CH₂CHC(C)O* + O* → CHCHC(C)O* + OH* on Ru(101̄5) / rev-vdW-DF2 (remark: this method missed its lab check) / Ea relative to separately adsorbed reactants: 1.77 eV
Langmuir–Hinshelwood step Al(CH₃)₂* + MoF₅* → Al(CH₃)₂F* + MoF₄* on Mo(110) / rev-vdW-DF2 (remark: this method missed its lab check; only an estimate, as no saddle converged; the top lies below the separated reactants or products) / Ea relative to separately adsorbed reactants: -0.01 eV
surface reaction Me-amd(ads) + H₂O(ads) → HMe-amd(ads) + OH(ads) on Ir(111), HMe-amd: N,N'-dimethylacetamidine, Me-amd: N,N'-dimethylacetamidinate / RPBE//rev-vdW-DF2 (remark: the top lies below the separated reactants or products) / Ea relative to separately adsorbed reactants: 0.81 eV
RhCl(CO)₂* + B* → Rh(CO)₂* + BCl* on Rh(211) / rev-vdW-DF2 (remark: this method missed its lab check; a lower path, on which other bonds change too, may exist; the barrier may be too low, as DFT didn't follow the whole path) / Ea relative to separately adsorbed reactants: 1.23 eV